| compound | space group | system | method | remark | surface energy γ [J/m^2] |
|---|---|---|---|---|---|
| Ca3Ag3Zn8 intermetallic | Immm | (100) face | r²SCAN+rVV10 | - | 1.17 |
| CdBeSe2 (cadmium beryllium selenide) | Pna2_1 | (120) face | r²SCAN | - | 0.39 |
| VCrIr2 intermetallic | P4/mmm | (101) face | r²SCAN | - | 2.82 |
| Pr2GaTe (praseodymium gallium telluride) | Cmcm | (010) face | r²SCAN | - | 0.29 |
| BaIn2P2 (barium indium phosphide) | P2_1/m | (10-1) face | r²SCAN+rVV10 | - | 0.72 |
| PdBi intermetallic | Cmc2_1 | (110) face | r²SCAN | - | 0.59 |
| La2Cu2Ag intermetallic | Cmmm | (061) face | LDA | - | 1.08 |
| Zr4AlC3 (zirconium aluminum carbide) | P6_3/mmc | (10-10) face | r²SCAN | - | 1.91 |
| ScRu2Sb (scandium ruthenium antimonide) | Fm-3m | (210) face | r²SCAN+rVV10 | - | 2.45 |
| MgTeO4 | P2/c | (11-1) face | r²SCAN | - | 0.97 |
| La3Pd4 intermetallic | R-3 | (11-20) face | r²SCAN | - | 0.98 |
| CoAl7Si8O28 | P1 | (10-1) face | r²SCAN | may be polar | 1.09 |
| Sr4Ca11CuO16 (strontium calcium copper oxide) | I4/mmm | (100) face | r²SCAN | - | 0.64 |
| LaOS | Cmce | (100) surface | r²SCAN+rVV10 | may be polar | 1.94 |
| ZrSnSe3 (zirconium tin selenide) | Pnma | (001) face | r²SCAN+rVV10 | - | 0.20 |
| Ta4Ga2N (tantalum gallium nitride) | Pbam | (111) face | r²SCAN+rVV10 | - | 2.64 |
| γ-CoV2O6 | P-1 | (100) face | r²SCAN+U | - | 0.68 |
| BaPd3Au2 intermetallic | Cmmm | (111) face | r²SCAN | - | 1.18 |
| SrPdAs | P63/mmc | (0001) surface | r²SCAN | - | 1.11 |
| ordered CdSe0.2S0.8 | I-4m2 | (101) face | r²SCAN+rVV10 | - | 0.63 |
| Hf7WO16 (hafnium tungsten oxide) | P1 | (001) face | r²SCAN | may be polar | 1.47 |
| Lu3TaO7 (lutetium tantalum oxide) | C222_1 | (011) face | r²SCAN | - | 1.01 |
| Na3GeTe3 | C2/c | (111) surface | r²SCAN+rVV10 | - | 0.29 |
| Na3AlP2 (sodium aluminum phosphide) | Ibam | (141) face | r²SCAN+rVV10 | - | 0.61 |